DFT results

At the r2SCAN+rVV10 level, cubic ZnSe2(110)/skutterudite CoSb3(110) shows a d_min (film–substrate) of 2.28 Å.

At the r2SCAN+rVV10 with HSE06 band edges level, Pm-3m CoAl(110) on I-42d AgAlTe2(103), fit 4 (remark: this method failed a lab check: a barrier's change between two metals on one substrate) shows an n-type Schottky barrier of 1.19 eV and a p-type Schottky barrier of 0.774 eV.